When Rb4O8I3Cl (Imm2) is calculated with PBEsol (remark: doubtful: two programs disagree under PBEsol), the formation energy is -0.92 eV per atom. We ran HLE17 on neutral hafnium on the zirconium site (next to 2 C and 4 N) in Hf3Zr3CN3 (P1) (supercell of 30 atoms) and found that its density of states within about 0.4 eV of the Fermi level is 0.588 states/eV per atom. When the (010) facet of silver manganese chromium sulfide (Ag2MnCr2S6) (C2/m) (5.1 Å thick film) is calculated with PBEsol+DMFT, the largest lasting moment of a d shell in the paramagnet is 3.313 μB and the largest instantaneous moment of a d shell is 3.525 μB. When a germanium-on-antimony substitution (11-fold site) in lithium antimonide (Li2Sb) (P-62c) (sublattice concentration 1/12) is calculated with LDA, the calculated gap between filled and empty levels is 0.000 eV. When Rb2TeSe2 (Cmc2_1) is calculated with SG4, the volume is 33.4 Å³ per atom. We ran r2SCAN on Au8In intermetallic (C2/m) and found that its formation energy is -0.06 eV per atom. We ran B3PW91 on a neutral S vacancy in Al2S2Se (I41md) (40-atom cell) and found that its calculated widest gap near the Fermi level is 3.298 eV and its calculated gap between filled and empty levels is 3.298 eV. When CdHgSiSe4 (I-4) is calculated with MGGAC, the calculated band gap is 2.15 eV. We ran r2SCAN on the (110) facet of YScIrZn intermetallic (F-43m) (9.5 Å thick film) and found that its surface energy is 1.20 J/m². We ran PBEsol on FeSeO4 (Pmn21) (remark: not the ground state; without LO-TO splitting) and found that its highest zone-center phonon is 735 cm⁻¹. We ran PBEsol+DMFT on chromium manganese sulfide (CrMn3S6) (R-3) and found that its largest lasting moment of a d shell in the paramagnet is 2.603 μB and its largest instantaneous moment of a d shell is 2.980 μB. We ran HSE06+D3 on an isolated sheet of As2S2Se (P2_1/c) (1-layer) and found that its calculated band gap is 2.97 eV. Experiment gives bulk As2S2Se (amorphous) an optical gap of 2.1 eV. We ran PBEsol on lanthanum copper aluminum silicide (LaCuAlSi2) (I-4m2) and found that its density of states within about 0.4 eV of the Fermi level is 0.407 states/eV per atom. When the (100) facet of Fe2Ni5 intermetallic (C2/m) (15.0 Å thick film) is calculated with PBEsol, the magnetic moment is 1.20 μB per atom. We ran PBEsol on the (010) facet of cerium chromium sulfide (CeCrS3) (Pnma) (3.7 Å thick film) and found that its electron affinity is 4.82 eV. When a neutral selenium vacancy (5-fold site) in rubidium potassium selenide (RbKSe5) (Cm) (28-atom cell, μ_i = μ_i(pure element)) is calculated with PET-OMAD-S+D3(BJ) (machine-learned potential), the formation energy is 0.78 eV. When a thin film exposing the (100) face of W2RuNi intermetallic (~8 Å thick ({110} of the parent tetragonal lattice), outermost Ni replaced by Co) is calculated with r2SCAN, the density of states within about 0.2 eV of the Fermi level is 1.076 states/eV per atom. We ran optB86b-vdW on the (11-20) facet of rubidium hydrosulfide (R3m) (7.7 Å thick film) (remark: doubtful: it includes the strain energy of another functional's geometry) and found that its surface energy is 0.28 J/m². When a neutral boron vacancy in ruthenium nickel boride (Ru2NiB2) (P4/mbm) (40-atom cell, μ_i = μ_i(pure element)) is calculated with r2SCAN+SOC, the formation energy is 0.64 eV. When Au5Ag6Cu (Immm) is calculated with PET-OMat-S (machine-learned potential), the formation energy is -0.05 eV per atom. We ran r2SCAN+SOC on a copper-on-zinc substitution (site 3 of 4) in Zn2SSe (Pmc2_1) (sublattice concentration 1/16) and found that its calculated widest gap near the Fermi level is 1.742 eV and its calculated gap between filled and empty levels is 0.000 eV. When Ba2Mg2BiSbH2 (P21/m) is calculated with PBEsol, the volume is 24.8 Å³ per atom. We ran HSE06 on the (100) facet of Fr2TaOCl5 (I4mm) (3.5 Å thick film) and found that its electron affinity is 3.07 eV. We ran r2SCAN on HgAsP (R3m) and found that its bulk modulus is 25 GPa.